- cobalt(III) phosphate (CoPO4) (C222_1): r²SCAN+U energy above the convex hull 67 meV/atom, calculated density 2.96 g/cm3
- As2 K2 Se6 Sn1 (P-3): HSE06 calculated smallest direct band-gap energy Eg,dir 1.63 eV, calculated band gap including spin-orbit coupling 1.33 eV, calculated minimum vertical band gap in the presence of SOC 1.60 eV
- Ag3 S8 Zr3 (R-3m): r²SCAN imaginary part of the dielectric constant due to interband transitions at 0.5 eV 8.4, imaginary part of the dielectric constant due to interband transitions at 0.75 eV 2.5, imaginary part of the dielectric constant due to interband transitions at 1 eV 2.7, imaginary part of the dielectric constant due to interband transitions at 1.25 eV 3.5, imaginary part of the dielectric constant due to interband transitions at 1.5 eV 3.4, imaginary part of the dielectric constant due to interband transitions at 2 eV 5.0
- Pd5 Si1 Zn2 (Pbam): r²SCAN C11 212 GPa, C12 111 GPa, C13 147 GPa, C22 265 GPa, C23 143 GPa, C33 246 GPa
- Pt6 Rh5 Ru1 (Immm): r²SCAN density of states at the Fermi energy 1.32 per eV per atom
- La1 Mg2 Ni3 (P6/mmm): r²SCAN elastic shear modulus 41.3 GPa, E 106 GPa, Poisson's ratio (μ) 0.28, calculated density 5.62 g/cm3, B 81.0 GPa, Ranganathan–Ostoja-Starzewski anisotropy index 0.18
- Bi2Sn3Se6 (R-3m): r²SCAN+rVV10 B/G ratio 1.67, longitudinal sound velocity vL 3.32 km/s, shear-wave speed cs 1.91 km/s, average sound speed v_avg 2.13 km/s, T_Debye 209 K, minimum lattice thermal conductivity 0.43 W m-1 K-1
- Ce3Tl (Pm-3m): r²SCAN Js 0.49 T, spin polarization P at the Fermi energy 74 %
- C9H4N2O4Pb (P21/c): r²SCAN+rVV10 ⟨V_Bader⟩(Pb) 21.9 Å3, ⟨V_Bader⟩(C) 8.1 Å3, ⟨V_Bader⟩(O) 15.4 Å3, ⟨V_Bader⟩(N) 13.7 Å3, ⟨V_Bader⟩(H) 4.9 Å3
- C20H36Cl2CuN12O8 (P-1): r²SCAN+rVV10 absolute difference between majority- and minority-spin VBM energies 0.75 eV, conduction band edge splitting ΔEc between spin channels 0.44 eV
- Bi2 Ga1 O6 Sc1 (P2_1/c): r²SCAN C46 -3.8 GPa
- Al3 Mg2 Mn1 (Cmcm): r²SCAN calculated VBM–CBM gap 0.00 eV
- YCrTaO6 (P-31c): r²SCAN+U Js 0.21 T
- Sc3Cu8Ga (R3m): r²SCAN C11 189 GPa, C12 94.0 GPa, C13 82.4 GPa, C33 195 GPa, C44 42.4 GPa, C14 -7.5 GPa
- BaYS2 (R3m): r²SCAN+rVV10 resistivity × MFP, worst axis 31.3 ×10⁻¹⁶ Ω m²
- Cr5 O24 P6 Zn2 (P-1): r²SCAN+U volume per atom 10.9 Å³/atom
- Al2 Se3 Te1 Zn1 (P1): r²SCAN+rVV10 energy above the convex hull 14 meV/atom, cohesion energy 3.68 eV per atom, calculated density 4.51 g/cm3, formation enthalpy with spin-orbit coupling -0.852 eV per atom
- B2 C2 Tm1 (P4/mbm): r²SCAN C11 551 GPa, C12 236 GPa, C13 35.1 GPa, C33 249 GPa, C44 92.8 GPa, C66 182 GPa
- Al4 Mg2 Sr3 (C2/m): r²SCAN heat of formation -0.17 eV per atom
- C14H28N4O18S2V2 (P-1): r²SCAN+rVV10 C11 33.1 GPa, C12 21.2 GPa, C13 17.0 GPa, C22 38.6 GPa, C23 22.7 GPa, C33 37.4 GPa
- LiCa2Si3 (Pnnm): r²SCAN minimum Si–Si interatomic distance 2.33 Å, nearest-neighbour bond length d(Li–Si) 2.68 Å, nearest-neighbour bond length d(Ca–Si) 2.96 Å
- Br4 K1 O1 V1 (C2): r²SCAN+rVV10 K 3p orbital occupancy per atom 6.0, centroid of the occupied K 3p PDOS (E_VBM = 0) -12.04 eV, V 3d orbital occupancy per atom 3.2, centroid of the occupied V 3d PDOS (E_VBM = 0) -3.32 eV, O 2p orbital occupancy per atom 4.5, centroid of the occupied O 2p PDOS (E_VBM = 0) -4.10 eV
- C4H11ClSi (Pna2_1): r²SCAN+rVV10 shifted to the HSE06 gap a-axis refractive index at 589 nm 1.57, RI at 589 nm (along b) 1.57, c-axis refractive index at 589 nm 1.64
- C6H2O2N2Cl2 (P-1): r²SCAN+rVV10 electron effective mass at 10° from [111] 1.6 m₀, electron effective mass at 27° from [10−1] 3.2 m₀, electron effective mass at 15° from [1−11] 6.6 m₀